With PET-OMat-S (machine-learned potential), we obtain for Ag5Sn (R32) a C44 of 21.77 GPa, a Hill-averaged Poisson ratio of 0.373, a polycrystalline P-wave velocity of 3.298 km s⁻¹, a transverse sound velocity v_t of the polycrystalline aggregate of 1.486 km s⁻¹ and a Θ_D (elastic) of 187.7 K.
With Stillinger-Weber (force field), we obtain for Cd3HgS2Se2 (R3m) a C44 of 29.07 GPa, a Hill-averaged Poisson ratio of 0.271, a polycrystalline P-wave velocity of 4.106 km s⁻¹, a transverse sound velocity v_t of the polycrystalline aggregate of 2.301 km s⁻¹ and a Θ_D (elastic) of 256.4 K.
Calculations on the Mn-Ga-Al compound MnGa2Al6 (#189) with MACE-MPA-0 (machine-learned potential) yield a C44 of 25.36 GPa, a Hill-averaged Poisson ratio of 0.365, a polycrystalline P-wave velocity of 5.059 km s⁻¹, a transverse sound velocity v_t of the polycrystalline aggregate of 2.332 km s⁻¹ and a Θ_D (elastic) of 314.5 K.
With DFT (PBEsol), we obtain for the Mg-Zr-Pd-Ag compound MgZrPdAg (#216) (lattice fixed to that of MgZrPdZn) a C44 of 53.90 GPa, a Hill-averaged Poisson ratio of 0.378, a polycrystalline P-wave velocity of 4.936 km s⁻¹, a transverse sound velocity v_t of the polycrystalline aggregate of 2.189 km s⁻¹ and a Θ_D (elastic) of 286.3 K.
With MACE-MPA-0 (machine-learned potential), we obtain for Hf2IrGe2 (P4/mbm) a C44 of 101.8 GPa, a Hill-averaged Poisson ratio of 0.299, a polycrystalline P-wave velocity of 4.503 km s⁻¹, a transverse sound velocity v_t of the polycrystalline aggregate of 2.409 km s⁻¹ and a Θ_D (elastic) of 310.2 K.
Calculations on LiAu2Al (Fm-3m) (on the lattice of ZrAu2Al) with DFT (PBEsol) yield a C44 of 28.35 GPa, a Hill-averaged Poisson ratio of 0.315, a polycrystalline P-wave velocity of 2.558 km s⁻¹, a transverse sound velocity v_t of the polycrystalline aggregate of 1.330 km s⁻¹ and a Θ_D (elastic) of 169.8 K.
Calculations on the Ca-Li compound CaLi (#221) with DFT-LDA yield a C44 of 13.09 GPa, a Hill-averaged Poisson ratio of 0.270, a polycrystalline P-wave velocity of 4.837 km s⁻¹, a transverse sound velocity v_t of the polycrystalline aggregate of 2.717 km s⁻¹ and a Θ_D (elastic) of 293.6 K.
With MACE-MPA-0 (machine-learned potential), we obtain for the Nb-Cr-Ag compound Nb2CrAg (#123) (remark: doubtful: the cell is unstable against strain in DFT) a C44 of 16.02 GPa, a Hill-averaged Poisson ratio of 0.399, a polycrystalline P-wave velocity of 4.325 km s⁻¹, a transverse sound velocity v_t of the polycrystalline aggregate of 1.777 km s⁻¹ and a Θ_D (elastic) of 235.1 K.